Simulation summary

According to r2SCAN+rVV10, the rubidium silver bromide Rb₃Ag₂Br₇ in I4/mmm has an unscreened Drude ħω_p of 2.39 eV, a smallest principal Drude plasma energy ħω_p of 0.29 eV, a lowest volume plasmon energy E_p of 1.69 eV, a transparency bandwidth above the plasmon resonance of 0.00 eV, a total solar absorptance of an opaque surface of 66 % and a T_lum (film thickness 10 nm) of 91 %. At the r2SCAN level, Sr2Ag3AuAl4 in P-4m2 shows an imaginary part of the interband dielectric function at 0.5 eV of 98, an imaginary part of the interband dielectric function at 0.75 eV of 43, an imaginary part of the interband dielectric function at 1 eV of 25, an imaginary part of the interband dielectric function at 1.25 eV of 23, an imaginary part of the interband dielectric function at 1.5 eV of 19 and an imaginary part of the interband dielectric function at 2 eV of 13. According to r2SCAN, the nickel aluminum arsenide Ni₈AlAs₂ in Immm has an average Bader volume of Ni of 11.8 Å^3, an average Bader volume of Al of 5.1 Å^3 and an average Bader volume of As of 14.3 Å^3. At the r2SCAN+rVV10 level, La₆SiP₂Te₃ in C2/m shows an unscreened Drude ħω_p of 3.23 eV, a smallest principal Drude plasma energy ħω_p of 2.74 eV, a lowest volume plasmon energy E_p of 14.25 eV, a total solar absorptance of an opaque surface of 68 %, a T_lum (film thickness 10 nm) of 56 % and a width of the hyperbolic region of 0.00 eV. According to r2SCAN+rVV10, MnGaAlSe4 in I-4 has an average spin moment per Mn atom including induced moments of 5 μ_B. At the r2SCAN level, Pt2AuB in R3m shows a L* value of 78, an a* (CIELAB colour) of -1, a CIE 1976 b* coordinate of 7 and a CIELAB chroma of 7. At the r2SCAN level, BaPd2Ga3 in Cmcm shows an optical reflectivity R at 450 nm of 50 %, an optical reflectivity R at 550 nm of 58 %, an optical reflectivity R at 633 nm of 56 % and an optical reflectivity R at 650 nm of 55 %. At the r2SCAN level, the Ca-Ag-Zn compound Ca₂Ag₃Zn₂ in C2/m shows an elastic tensor component C44 of 37.6 GPa, an elastic tensor component C55 of 15.1 GPa, an elastic tensor component C66 of 28.6 GPa, an elastic tensor component C15 of 1.3 GPa, an elastic tensor component C25 of 3.8 GPa and an elastic tensor component C35 of 5.0 GPa.